| Formula | Space group | System | Method | Remark | Result |
|---|---|---|---|---|---|
| LaHCl2 | P6_3/mmc | Li_i^0, 32 atoms per supercell, pure elements as reference | r2SCAN+D3(BJ)-ATM | - | ΔEf 0.42 eV |
| Au2In | Cmc2_1 | (100) facet, 8.8 Å thick film | HSE06 | doubtful: the cells may differ in a second way, such as a distortion that only some of them made, so their differences needn't come from the stated change | vacuum work function 4.34 eV |
| Co8Mn3AlGa4 | Pm-3m | - | PBEsol | - | E_form -0.29 eV atom⁻¹ |
| RbIn4I5 | - | (100)-oriented slab, roughly 11 Å in thickness, corresponding to a {310} face of the cubic parent | r2SCAN | - | E_vac − E_CBM 2.51 eV |
| GeSi2 | P6_3/mmc | Vac_Ge^0, 36 atoms per supercell | r2SCAN | doubtful: the moment doesn't fit the electron count, so bands are partly filled on this k-mesh | net magnetic moment of the simulation cell (spin only) 0.749 μB; highest spin moment of any atom 0.173 μB |
| antiperovskite Sr3GeO | Pnma | (100) facet, 10.6 Å thick film | PBEsol | - | E_vac − E_CBM 1.89 eV |
| WMoS3Se | P2/m | 2D sheet, 1 ML | HSE06+D3 | - | computed smallest valence-to-conduction band gap at the same k-point 2.203 eV; mh* (harmonic average over directions) 0.441 m_e |
| Mg2GeO4 | I4_1/amd | Ni_Mg, substituted fraction x = 1/8 | r2SCAN | - | absorption edge at α = 10 μm⁻¹ 4.415 eV; spectral reflectance at 589 nm 8.882 %; 589 nm refractive index 1.849; extinction coefficient κ (λ = 589 nm) 0.000; 193 nm refractive index 1.915; extinction coefficient κ (λ = 193 nm) 0.365 |
| BaRuRhP2 | I-4m2 | B_i^0, 25 atoms per supercell | r2SCAN | - | density of electronic states g(E) within roughly 0.4 eV on either side of the Fermi level 0.300 states/eV per atom |
| Au3In5Sb | Imm2 | (100) facet, 9.3 Å thick film | PBEsol | - | specific surface energy 0.62 J m⁻² |
| Pt6Zn2PbSb3 | Pm | - | r2SCAN | - | density of electronic states g(E) within roughly 0.4 eV on either side of the Fermi level 0.355 states/eV per atom; Hill-averaged shear modulus GH 38.10 GPa; Hill-averaged Young's modulus 103.7 GPa; Pt3ZnSb2–Pt3ZnPb2 mixing energy (Cmcm endmembers as reference) -0.692 meV/atom; Poisson's ratio from the Hill-averaged bulk and shear moduli 0.361; longitudinal sound velocity vl (polycrystalline) 3.630 km/s |
| ε-FeSi-type NiSi | - | Mn_Si, substituted fraction x = 1/16 | PBEsol | - | density of electronic states g(E) within roughly 0.4 eV on either side of the Fermi level 0.409 states/eV per atom; spin polarisation in the vicinity of the Fermi level -15.35 %; net magnetic moment of the simulation cell (spin only) 2.94 μB; highest spin moment of any atom 2.657 μB |
| TiNbCo5Al | P4/mmm | vanadium incorporated on the Ti sublattice, substituted fraction x = 1/4 | MACE-MPA-0 (machine-learned potential) | - | ΔE_sub 0.71 eV |
| ZnGa2SiAs4 | I-42m | - | TASK | - | electron band mass 0.17 m_e |
| Zr2N2Te | P6_3/mmc | - | r2SCAN+SOC | - | density of electronic states g(E) within roughly 0.2 eV on either side of the Fermi level 0.088 states/eV per atom |
| Al3NP2 | Imm2 | - | OFR2 | - | computed width of the largest electronic gap close to EF 0.494 eV; computed occupied-unoccupied gap 0.494 eV |
| SrCaAg2 | P4/mmm | Sc_Sr, substituted fraction x = 1/8 | r2SCAN | - | density of electronic states g(E) within roughly 0.4 eV on either side of the Fermi level 0.660 states/eV per atom |
| Fe3Si | Fm-3m | Co substituting for Si, 1 in 8 | r2SCAN | - | lattice constant a 5.633 angstrom; avg. dopant–NN distance (8 neighbors) 2.420 angstrom; change in cell volume per atom 0.628 % |
| Mg3Cd2Zn3Se8 | Pm | - | HSE06 | - | computed width of the largest electronic gap close to EF 2.292 eV; computed occupied-unoccupied gap 2.292 eV |
| V5Cr | Cmmm | (100) facet, 6.2 Å thick film | HSE06 | - | density of electronic states g(E) within roughly 0.2 eV on either side of the Fermi level 1.183 states/eV per atom |
| K3AlO3 | C2/m | Pb_Al, substituted fraction x = 1/4 | DD-r2SCANH | - | computed occupied-unoccupied gap 3.578 eV; net magnetic moment of the simulation cell (spin only) 1 μB; highest spin moment of any atom 0.270 μB |
| LaRh6Sn4 | P-6m2 | Sb_Sn (9-fold site), substituted fraction x = 1/12 | r2SCAN | - | ΔE_sub -0.41 eV |
| LaRhAl4Si2 | P4/mmm | neutral Rh vacancy, 32-atom cell | r2SCAN | - | mean outward displacement of first-shell atoms from the defect site -0.022 angstrom; largest host-atom relaxation distance 0.053 angstrom |
| Ag3O2 | R-3m | - | r2SCAN | - | lattice constant a 6.508 angstrom; cell parameter along the c axis 6.764 angstrom; density ρ 7.140 g/cm³; avg. NN distance rNN 2.025 angstrom; mean interatomic distance between silver and its 2 nearest neighbouring atoms 2.025 angstrom |
| V3Co7 | C2/m | (100) surface, 6.2 Å film | PBEsol+SOC | doubtful | magnetization M 0.29 μB/atom |
| CsIO3 | Pmn2_1 | (110) facet, 15.0 Å thick film | HSE06 | - | specific surface energy 0.19 J m⁻² |
| Ru3NiAl6 | Amm2 | (010) facet, 4.3 Å thick film | PBEsol | doubtful | density of electronic states g(E) within roughly 0.2 eV on either side of the Fermi level 0.740 states/eV per atom |
| AgNi2GaF8 | Cmmm | Vac_F^0 (4-fold site), 24 atoms per supercell | r2SCAN50 | - | computed width of the largest electronic gap close to EF 4.197 eV; computed occupied-unoccupied gap 4.197 eV; net magnetic moment of the simulation cell (spin only) 7 μB; highest spin moment of any atom 1.867 μB |
| stannite Cu2CdSiTe4 | - | Pd_Cu, substituted fraction x = 1/8 | TM | doubtful: it includes the strain energy of another functional's geometry | ΔE_sub 0.33 eV |
| RhNi4CuAl6 | Amm2 | neutral Ni vacancy (site 1 of 4), 24-atom cell | PBEsol | - | density of electronic states g(E) within roughly 0.4 eV on either side of the Fermi level 0.399 states/eV per atom |
| SrLaTeSe | R3m | (11-20) facet, 4.4 Å thick film | r2SCAN+rVV10 | - | density of electronic states g(E) within roughly 0.2 eV on either side of the Fermi level 0.933 states/eV per atom |
| Cd3Hg3S4Te2 | P3m1 | Vac_Hg^0 (site 3 of 3), 48 atoms per supercell | r2SCAN | - | mean outward displacement of first-shell atoms from the defect site -0.312 angstrom; largest host-atom relaxation distance 0.384 angstrom |